Computed values

TaAs (I41md), free-standing 1.17 nm thick (001) film, 8 atomic layers, unlike faces with the top one Ta-terminated
functional: r2SCAN
remark: a lower magnetic state may have been missed; magnetic here, unlike the bulk, perhaps spuriously
DOS at E<sub>F</sub>: 0.308 states/(eV atom)

Ir (Fm-3m), randomly located hydrogen interstitial defects (H_i), 2.9 defects per 100 lattice sites
functional: PBEsol
DOS at E<sub>F</sub>: 0.85 states/(eV atom)

Ru (P6<sub>3</sub>/mmc), freestanding 0.27 nm thick membrane with (11-20) surface orientation, made, 2-atomic-layer-thick film
functional: RPBE on rescaled r2SCAN geometries
remark: functionals differ widely on its moments
DOS at E<sub>F</sub>: 1.55 states/(eV atom)

Hf1 Si1 (Pnma), randomly located hafnium vacancy defects (V_Hf), 6.2 defects per 100 lattice sites, i.e. 12% of the Hf sublattice
functional: PBEsol
DOS at E<sub>F</sub>: 0.40 states/(eV atom)

Si2 V1 (P6<sub>2</sub>22), freestanding [2-1-10]-oriented nanowire, 0.79 nm in diameter,, 18 atoms per unit cell, composition V<sub>6</sub>Si<sub>12</sub>
functional: RPBE on rescaled r2SCAN geometries
remark: partly reconstructed from the ideal cut; functionals differ widely on its moments
DOS at E<sub>F</sub>: 0.474 states/(eV atom)

RhAl (Pm-3m), free-standing 0.63 nm thick (110) film, 3 atomic layers, with 8 Cl atoms/nm² adsorbed in an ordered layer on the top face
functional: PBEsol on rescaled r2SCAN geometries
DOS(E<sub>F</sub>) normalised by the number of atoms in the conductor: 0.411 states/(eV atom)

Mo1 Si2 (I4/mmm), freestanding [100]-oriented nanowire, 0.46 nm in diameter,, 4 atoms per unit cell, composition Mo<sub>2</sub>Si<sub>2</sub>
functional: r2SCAN
remark: magnetic here, unlike the bulk, perhaps spuriously; functionals differ widely on its moments; another spin state competes
DOS at E<sub>F</sub>: 0.265 states/(eV atom)

Al (Fm-3m), randomly located hydrogen interstitial defects (H_i), 12.0 defects per 100 lattice sites
functional: LDA on PBEsol geometries
DOS at E<sub>F</sub>: 0.38 states/(eV atom)

Pd2 Si1 (P-62m), freestanding [0001]-oriented nanowire, 0.79 nm in diameter,, 12 atoms per unit cell, composition Pd<sub>8</sub>Si<sub>4</sub>
functional: PBEsol on rescaled r2SCAN geometries
DOS at E<sub>F</sub>: 0.435 states/(eV atom)

Al3 Ti1 (I4/mmm), freestanding 1.07 nm thick membrane with (001) surface orientation, made, D022 structure, 5 atomic layers, both faces Al-terminated
functional: r2SCAN
DOS at E<sub>F</sub>: 0.406 states/(eV atom)

a-Al<sub>2</sub>Lu, quenched from the melt
functional: PBEsol
remark: a learned potential made the glass
DOS at E<sub>F</sub>: 0.55 states/(eV atom)
energy above the Fd-3m crystal: 0.229 eV/atom

ZrN (Fm-3m), randomly placed C atoms on N sites, 5.8 per 100 lattice sites, or 12% of the N sites
functional: LDA on PBEsol geometries
DOS at E<sub>F</sub>: 0.34 states/(eV atom)

Mo1 P1 (P-6m2), freestanding 0.84 nm thick membrane with (10-10) surface orientation, made, 6 atomic planes, different top and bottom terminations (top: P), ordered array of 9.7 H adatoms per nm² on the upper surface
functional: PBEsol + non-self-consistent spin-orbit coupling on rescaled r2SCAN geometries
DOS(E<sub>F</sub>) normalised by the number of atoms in the conductor: 0.710 states/(eV atom)

Al1 Ni1 (Pm-3m), freestanding 1.07 nm thick membrane with (111) surface orientation, made, 13 atomic layers, Al-terminated on both sides, ordered N adlayer of 7.1 atoms/nm² on the top surface
functional: r2SCAN
DOS(E<sub>F</sub>) normalised by the number of atoms in the conductor: 0.445 states/(eV atom)

C1 Ti1 (Fm-3m), randomly distributed H_C substitutional defects, 5.8 defects per 100 lattice sites, i.e. 12% of the C sublattice
functional: r2SCAN on PBEsol geometries
DOS at E<sub>F</sub>: 0.23 states/(eV atom)

Ta (Im-3m), freestanding 3.04 nm thick membrane with (110) surface orientation, made, 13-atomic-layer-thick film
functional: PBEsol on rescaled r2SCAN geometries
remark: a lower magnetic state may have been missed
DOS at E<sub>F</sub>: 1.22 states/(eV atom)